{"formula": "Au3AgY6La2", "sg": "I4mm, No. 107", "xc": "DFT-PBEsol", "incompressibility [GPa]": 54}
{"formula": "PtFeMnTi (110)", "sg": "F-43m, No. 216", "case": "slab thickness = 4.2 Å", "xc": "PBEsol+SOC", "remark": "doubtful", "total magnetic moment per atom [Bohr magnetons per atom]": 0.7}
{"formula": "ZnV2N (10-10)", "sg": "P6_3/mmc, No. 194", "case": "slab thickness = 5.0 Å", "xc": "DFT-r2SCAN", "calculated band gap [eV]": 0.0}
{"formula": "MnRh6Ga", "sg": "Pmmm", "case": "Si substituting for Ga, 1 in 4", "xc": "DFT-PBEsol", "lattice parameter a [angstrom]": 3.760, "b-axis length [angstrom]": 5.313, "unit-cell edge length c [angstrom]": 5.315, "mean dopant-site bond length (CN = 12) [angstrom]": 2.645, "lattice volume change on a per-atom basis [%]": -0.400}
{"formula": "La5Mg6Sr", "sg": "C2/m, No. 12", "case": "v_{La}[0] defect (site 2 of 3), 24-atom host supercell", "xc": "DFT-PBEsol", "density of electronic states g(E) within roughly 0.4 eV on either side of the Fermi level [states/eV per atom]": 1.132}
{"formula": "Co5ZrHf4 (110)", "sg": "P4/mmm, No. 123", "case": "slab thickness = 8.8 Å", "xc": "DFT-PBEsol", "WF [eV]": 4.0}
{"formula": "CuAu (110)", "sg": "I4_1/amd, No. 141", "case": "slab thickness = 12.0 Å", "xc": "DFT-r2SCAN", "WF [eV]": 4.7}
{"formula": "Ga2PdPt3Y2", "sg": "P3m1, No. 156", "case": "v_{Y}[0] defect (next to 6 Ga, 1 Pd and 7 Pt), 32-atom supercell, referenced to the pure elements", "xc": "DFT-HSE06", "remark": "doubtful: it includes the strain energy of another functional's geometry", "E_f [eV]": 4.8}
{"formula": "Ru2Cl5Br", "sg": "Amm2, No. 38", "xc": "DFT-r2SCAN", "density of electronic states g(E) within roughly 0.4 eV on either side of the Fermi level [states/eV per atom]": 0.695}
{"formula": "Bi2O2Se", "sg": "I4/mmm", "xc": "DD-RSH-CAM", "calculated widest band gap in the vicinity of the Fermi level [eV]": 1.033, "calculated electronic gap between occupied and empty levels [eV]": 1.033}
{"formula": "NbTiHfSi6 (110)", "sg": "Imm2, No. 44", "case": "slab thickness = 4.6 Å", "xc": "DFT-HSE06", "WF [eV]": 4.0}
{"formula": "AgInZrTe3", "sg": "P21/m", "case": "(010) surface, 10.2 Å film", "xc": "DFT-r2SCAN", "ionization potential (IP) [eV]": 4.8}